Calculated properties

Task: estimate the SevenNet-l3i5 (machine-learned potential) result for UAs in Pm-3m.
Answer: longitudinal speed of sound in a polycrystal 3.387 km/s, transverse speed of sound in a polycrystal 1.516 km/s and elastic Debye temperature 182.6 K

Task: estimate the v2-sregTM result for Ba2InSbP in P21/m (at 1 GPa).
Answer: density of states within about 0.2 eV of the Fermi level 0.472 states/eV per atom

Task: estimate the RPA@r²SCAN result for nitinol in P4/nmm, tetragonal.
Answer: energy of formation -0.3 eV per atom
When TiNi (phase not stated) is measured, the formation enthalpy is -0.35135 eV/atom (298 K).

Task: estimate the MGGAC result for GeIBr2 in C2/m, monoclinic (at 2 gigapascals).
Answer: hole mass (harmonic mean over directions) 1.829 m_e